Calculated properties

DFT-PBE predicts that GaNi2CaSi (space group I4mm) has an average DOS within approximately ±0.2 eV of the Fermi level of 0.627 states/eV per atom.